Si(100)-(2×1), with one H on each dimer atom, band of the antisymmetric C-H stretch of CH3 bonded to O (the lower in wavenumber of 2 such; 2 modes per cell) at the reacting site after the step Si-H* + Si(nPr)(OMe)3 → Si-Si(nPr)(OMe)2* + MeOH, 1.2 nm² cell
functional: rev-vdW-DF2
remark: the product may have lower forms
harmonic wavenumber (intensity-weighted mean): 2958 cm-1